We ran r2SCAN+rVV10 on a shorted FeCAP made of (111)-oriented Pca21 Hf0.5Zr0.5O2 and Ru(0001) electrodes (6 cation planes thick, ordered alloy, hcp Ru strained to fit the film, abrupt single-domain model, polarization counted from cubic fluorite, with 1/2 H added for each outermost cation at its top interface, polarized toward the top interface) (remark: not checked against measurements) and found that its top-interface n-type SBH change from its stoichiometric value is -0.09 eV.

When a shorted FeCAP made of (001)-oriented Pca21 Hf0.5Zr0.5O2 and Mo(110) electrodes (8 cation planes thick, ordered alloy, bcc Mo strained to fit the film, abrupt single-domain model, polarization counted from cubic fluorite, with 1/6 O added for each outermost cation at its top interface, polarized away from the top interface) is calculated with r2SCAN+rVV10 (remark: not checked against measurements), the top-interface n-type SBH change from its stoichiometric value is -0.17 eV.